When monoclinic S3SeTe2Zn6 (C2) is calculated with HSE06 (remark: doubtful: it includes the strain energy of another functional's geometry), the mixing enthalpy with respect to P-4m2 Zn2STe and P-4m2 Zn2SSe is 3.799 meV atom⁻¹.
When trigonal LiAlSe2 (lithium aluminum diselenide) (P-3m1) is calculated with PBEsol, the static dielectric constant ε0 is 16.2.